Calculations on cubic W (tungsten) in No. 229 with PBEsol yield a density of states within about 0.2 eV of the Fermi level of 0.466 states/eV per atom and a mean Fermi velocity of 8.046 10⁵ m/s.

With rSCAN, we obtain for MnFePt3Ni3 in P4mm a density of states within about 0.2 eV of the Fermi level of 0.526 states/eV per atom, a spin polarisation near the Fermi level of -35.85 % and a largest spin moment on one atom of 3.856 μB.

Calculations on orthorhombic TaCoAl in No. 65 (at 4.5 GPa) with LDA yield a density of states within about 0.2 eV of the Fermi level of 0.768 states/eV per atom.

Calculations on a 2D slab of Mo2ReS3Se3 (isotropic in-plane strain of -1.5%) with LDA+SOC (remark: doubtful: the average over energy may be far from the value at the Fermi level itself, and can even change the other way) yield a density of states within about 0.2 eV of the Fermi level of 0.648 states/eV per atom.

With PBEsol, we obtain for YSc2InP4 in I4/mmm a density of states within about 0.2 eV of the Fermi level of 0.147 states/eV per atom, a shear modulus (Hill average) of 50.42 GPa, a Young's modulus (Hill average) of 128.3 GPa, an elastic constant C11 of 200.2 GPa, an elastic constant C12 of 37.88 GPa and an elastic constant C13 of 46.90 GPa.

Calculations on monoclinic TiWGe2Si2 in No. 5 with r²SCAN yield a density of states within about 0.2 eV of the Fermi level of 0.363 states/eV per atom.

Calculations on rhombohedral Ga2NAs in No. 160 (using the Ga2NP cell parameters) with PBE+D3(BJ) yield a density of states within about 0.2 eV of the Fermi level of 0.122 states/eV per atom.

Calculations on cubic HfNi2 in No. 227 (using the HfZn2 cell parameters) with r²SCAN yield a density of states within about 0.2 eV of the Fermi level of 0.571 states/eV per atom and a largest spin moment on one atom of 0.000 μB.

Calculations on a 2D slab of HfSnTe4 with LDA (VWN) (remark: doubtful) yield a density of states within about 0.2 eV of the Fermi level of 0.346 states/eV per atom.

With PBEsol, we obtain for tetragonal HfNi2Si2 in No. 139 (biaxial ε∥ = +3%, (100) plane) a density of states within about 0.2 eV of the Fermi level of 0.565 states/eV per atom, an energy relative to the unstrained cell of 19.46 meV/atom and a mean in-plane stress, positive in tension of 7.580 GPa.

With PBEsol, we obtain for CoPd2Ni3 in C2 (-2% uniaxial strain along [001]) a density of states within about 0.2 eV of the Fermi level of 1.395 states/eV per atom, a spin polarisation near the Fermi level of -77.52 %, a largest spin moment on one atom of 1.909 μB, an energy relative to the unstrained cell of 2.733 meV/atom and a uniaxial stress, positive in tension of -3.501 GPa.

With r²SCAN, we obtain for rock-salt ScS in Fm-3m a density of states within about 0.2 eV of the Fermi level of 0.516 states/eV per atom and a mean Fermi velocity of 7.498 10⁵ m/s.